With DFT-HSE06, we obtain for Ge DB with Ge_2O backbonding near the HfO2/Ge(001) interface (0.4 Å into the Ge from interface 2, the lower (001) face of Ge against HfO2, total charge 0, reaction: among the atoms of Ge-H + HF, a step that breaks Ge-H, O-Hf, Hf-O, O-H and Hf-F and forms Ge-F, Hf-O and H-H) (remark: one path at one site in one model; an end point may not be fully relaxed; may include a change elsewhere in the stack; the path dips below its start; not checked against measurements) an initial-state energy relative to the isolated neutral passivated site and gas-phase HF of -0.91 eV.
Calculations on Ge DB with Ge_2O backbonding near the Al2O3/Ge(001) interface (0.3 Å into the Ge from interface 2, the lower (001) face of Ge against Al2O3, total charge 0, reaction: Ge-H + HF → Ge-F + H2) with r2SCAN+rVV10 (remark: one path at one site in one model; the reactants have a lower arrangement; not checked against measurements) yield an initial-state energy relative to the isolated neutral passivated site and gas-phase HF of -0.07 eV.